Crystal & Symmetry & System & Method & Conduction band minimum below the vacuum level [eV] \\
\hline
Al2Se3 & - & film with its surfaces parallel to the (110) planes, about 7 Å thick & r²SCAN & 3.6 \\
Ge4Si & I41/amd & (001) surface, 14.0 Å film, hydrogen-capped & r2SCAN+rVV10+SOC & 3.6 \\
KBaBi & P63/mmc & (11-20) surface, 12.1 Å film & HSE06 & 2.4 \\
Ra2TeH2 & - & film with its surfaces parallel to the (101) planes, about 8 Å thick (on the ordered crystal's own axes) & PBEsol & 0.8 \\